Simulation summary

We ran r²SCAN on tetragonal BeMoTi2(102) surface (space group No. 123) and found that its work function is 4.32 eV.